Computed values

Y5Mg (#155) | DFT-r2SCAN | density 4.05 g/cm³ | energy above competing phases 64 meV/atom | cohesive energy 3.69 eV/atom | states at Fermi level 1.07 per eV per atom
Cs2YAlF6 (#225) | DFT-r2SCAN | formation energy -3.18 eV per atom
CaLuPd6Ge (#11) | DFT-r2SCAN | lowest optical vibration at Γ 52 cm⁻¹ | highest vibration at Γ, without the longitudinal shift 294 cm⁻¹
Cr3SnC (#221) | DFT-r2SCAN | bulk modulus 118 GPa
Ba2NiH6 (#64), start: r²SCAN | GW (G0W0@r²SCAN) | theoretical band gap 1.82 eV
Na5BiS4 (Immm) | DFT-HSE06 | theoretical band gap 2.28 eV
Na2SrTa2O7 (#107) | DFT-r2SCAN | formation energy -2.93 eV per atom
Rb2CoPdF6 (#225) | r²SCAN+U | density 4.95 g/cm³
Ca4Rh7As6 (Im-3m) | DFT-PBE | volume 17.4 Å³ per atom
PmRhBi (Pnma) | DFT-r2SCAN | density 10.79 g/cm³ | energy above competing phases -10 meV/atom | states at Fermi level 0.57 per eV per atom
Cs3RbO2 (P-3m1) | r²SCAN+rVV10 | magnetic moment 0.00 μB per atom
CsNaCdO2 (C2/c) | DFT-r2SCAN | density 5.27 g/cm³ | energy above competing phases -29 meV/atom | cohesive energy 3.02 eV/atom
SrCrO4 (I41/a) | DFT-r2SCAN | theoretical band gap 2.72 eV; vs lab value: SrCrO4 (P21/c): band gap 2.44 eV
Fe2O3 (#61) | r²SCAN+U | magnetic moment 0.00 μB per atom; vs lab value: Fe2O3 (γ): saturation moment per atom 0.46 μB
Rb2AuInI6 (#8) | DFT-HSE06 | theoretical band gap 2.11 eV
RbMgAs (#194) | r²SCAN+rVV10 | shear modulus 19.8 GPa | Young's modulus 48.1 GPa
LiPaF6 (#225) | DFT-r2SCAN | density 4.19 g/cm³ | cohesive energy 5.48 eV/atom
EuIBr (#62) | DFT-PBE | magnetic moment 2.33 μB per atom
RbSbF6 (#12) | DFT-PBE | magnetic moment 0.00 μB per atom
Cu3O4 (#12) | r²SCAN+rVV10 | density 6.15 g/cm³ | energy above competing phases 89 meV/atom | cohesive energy 4.02 eV/atom
TlCr2V3S8 (Cm) | DFT-r2SCAN | largest atomic moment 2.74 μB | magnetisation 0.18 T | lead of parallel spins over the best other order -27 meV per magnetic atom
CsBeAuS2 (#69) | HSEsol | theoretical least direct gap 2.34 eV | theoretical band gap with spin-orbit coupling 1.89 eV | density 5.55 g/cm³ | energy above competing phases 30 meV/atom
Be3As2 (#142) | DFT-r2SCAN | volume 14.8 Å³ per atom
RbLiOs2O6 (#194) | DFT-r2SCAN | density 7.09 g/cm³ | cohesive energy 5.00 eV/atom